Q: What does PET-OMat-S (machine-learned potential) give for the (111) surface of β-Co (4.0 Å film)?
A: The surface energy is 2.03 J/m².
Experimentally, Co (Fm-3m) has a mean surface energy of 1.95 J/m² (solid at melting point).

Task: estimate the PET-MAD-S 1.6 (machine-learned potential) result for NaLiMo2O6 (R32, no. 155).
Answer: volume 10.8 Å³ per atom